First-principles data

Calculations on tetragonal AlCo4Ti5 (P4/mmm, No. 123) with PET-OMat-S (machine-learned potential) yield an arithmetic mean of the Voigt and Reuss shear moduli of 50.98 GPa, an aggregate Young's modulus Y (VRH) of 136.6 GPa, an elastic stiffness constant C11 of 197.9 GPa, an elastic stiffness constant C12 of 97.27 GPa, an elastic stiffness constant C13 of 124.9 GPa and an elastic stiffness constant C33 of 190.0 GPa. Calculations on monoclinic InCuI4 (C2/m, No. 12) with PBE0 yield a theoretical minimum vertical band gap of 1.626 eV.